First-principles data

compound, space group, system, method, Eb^exc of the direct-exciton ground state [eV], energy of the first bright exciton [eV], n at 589 nm including e–h interaction
K₂TlCl₃, #71, "+1.5% biaxial strain in (100), no Poisson relaxation", HSE06+BSE, 1.189, 3.771, 1.966